When HfTi2Al (Cmcm) is calculated with DFT (r2SCAN), the colour CIELAB (L*) is 79, the colour CIELAB (a*) is -1, the colour CIELAB (b*) is 1 and the colour CIELAB (C*) is 1.

When SrGe$_4$O$_9$ (P321) is calculated with r2SCAN shifted to the HSE06 gap, the refractive index at long wavelengths is 1.75, the electronic permittivity is 3.08, the refractive index at 589 nm is 1.78, the birefringence at long wavelengths is 0.004, the birefringence at 589 nm is 0.005 and the Abbe number is 52.

We ran r2SCAN+rVV10 on C$_{13}$H$_{10}$INO$_4$ (P-1) and found that its quadrupole coupling size (I) is 1918 MHz and its highest NQR line (I) is 573 MHz.

When PtPd$_6$Hf (P4/mmm) is calculated with DFT (r2SCAN), the unscreened plasma energy of free electrons is 4.16 eV, the least unscreened plasma energy over polarisations is 3.90 eV, the lowest plasmon is 9.07 eV, the sunlight absorbed by an opaque piece is 39 %, the daylight through a 10 nm film is 16 % and the width of hyperbolic range is 0.00 eV.

When MgPdCuAu (Pmmm) is calculated with DFT (r2SCAN), the interband ε2 (0.5 eV) is 51, the interband ε2 (0.75 eV) is 38, the interband ε2 (1 eV) is 43, the interband ε2 (1.25 eV) is 34, the interband ε2 (1.5 eV) is 25 and the interband ε2 (2 eV) is 13.

We ran r2SCAN+rVV10 on Cs$_2$TeSe$_8$ (P-1) and found that its energy above hull is 46 meV/atom, its cohesive energy is 2.79 eV/atom, its density is 4.57 g/cm³ and its formation energy with spin-orbit coupling is -0.456 eV/atom.

When AgPtLa$_6$ (I4/mmm) is calculated with DFT (r2SCAN), the volume is 32 Å³ per atom.

When C$_{10}$H$_{18}$Al$_2$N$_2$O$_{12}$ (C2) is calculated with r2SCAN+rVV10 shifted to the HSE06 gap, the refractive index at 589 nm (at 35° from c) is 1.60, the refractive index at 589 nm (along b) is 1.62 and the refractive index at 589 nm (at 12° from a) is 1.63.